First-principles data

Hf-Nb-Fe compound Hf4NbFe5 (P4/mmm, #123), ferromagnetic order
functional: MGGAC
net magnetic moment: 0.10 μB/atom

Ti2ZrMoS8 (titanium zirconium molybdenum sulfide) (P2/m, #10), uniaxially strained by -2.25% along [100], zero transverse strain
functional: r2SCAN+rVV10
net magnetic moment: 0.14 μB/atom

Sc-Mn-Pb compound ScMnPb (P4/nmm, #129)
functional: DFT-LDA
net magnetic moment: 0.70 μB/atom

Ni2Pd8Ga (C2/m), spins alternating (110) planes
functional: DFT (PBEsol)
net magnetic moment: 0.00 μB/atom

NpSb (P4/mmm)
functional: HSE06 hybrid DFT
remark: doubtful: it relaxed to a cell whose proportions differ from the given one's by over 8%
net magnetic moment: 2.15 μB/atom

Y5Mo2O12 (yttrium molybdenum oxide) (C2/m, #12)
functional: r2SCAN meta-GGA
net magnetic moment: 0.05 μB/atom

Ti-Ni compound TiNi4 (R-3m, #166)
functional: DFT (PBEsol)
remark: doubtful
net magnetic moment: 0.27 μB/atom

VZrS2Se2 (P-3m1), at 2 GPa
functional: rev-vdW-DF2
net magnetic moment: 0.16 μB/atom

Fe-Co-Ni compound Fe3Co2Ni7 (C2, #5), -1% equibiaxial strain in (001)
functional: DFT (PBEsol)
net magnetic moment: 1.27 μB/atom

CaFe2B2 (calcium iron boride) (I4/mmm, #139), pressure: 2 GPa
functional: r2SCAN meta-GGA
net magnetic moment: 0.40 μB/atom

Mn2Ir2Co2GaSi (P-4m2, #115)
functional: DFT (PBEsol)
net magnetic moment: 1.13 μB/atom

VInO3 (vanadium indium oxide) (P6_3/mmc, #194)
functional: r2SCAN+rVV10
net magnetic moment: 0.40 μB/atom

CoAu4Mg3 (I4/mmm)
functional: LDA (VWN)
net magnetic moment: 0.20 μB/atom

Ti2TaV3C4 (titanium tantalum vanadium carbide) (P-3m1, #164), pressure: 12 GPa
functional: HSE06 hybrid DFT
net magnetic moment: 0.24 μB/atom

BaNiC2O6 (R-3m, #166)
functional: DFT (PBEsol)
remark: not the ground state
net magnetic moment: 0.20 μB/atom

SnReTe4 (tin rhenium telluride) (C2/m, #12)
functional: HSE06 hybrid DFT
net magnetic moment: 0.31 μB/atom

Mn-Ga-Al compound MnGaAl3 (Imma, #74)
functional: optPBE-vdW
net magnetic moment: 0.10 μB/atom

U-Al compound UAl2 (Fd-3m, #227), uniaxial strain ∥ [001]: +0.8%
functional: r2SCAN+SOC
net magnetic moment: 0.89 μB/atom

FeCo3Ni (Pmm2)
functional: HSE06 hybrid DFT
remark: not the ground state; doubtful: the cells may be in different spin or electronic states, so their differences needn't come from the stated change
net magnetic moment: 0.64 μB/atom

Ni5Co2Cu4 (Cm)
functional: HSE06 hybrid DFT
net magnetic moment: 0.71 μB/atom

CsMnC3N3 (Fm-3m, #225), uniaxial strain ∥ [111]: -0.75%
functional: OFR2
net magnetic moment: 0.12 μB/atom

MoVPt2S8 (molybdenum vanadium platinum sulfide) (P2, #3)
functional: rev-vdW-DF2
net magnetic moment: 0.06 μB/atom

Mn2CAs2O2 (C2/m, #12)
functional: r2SCAN+rVV10
net magnetic moment: 0.00 μB/atom

KNaMnCl6 (C2), spins parallel
functional: DFT (PBEsol)
net magnetic moment: 0.33 μB/atom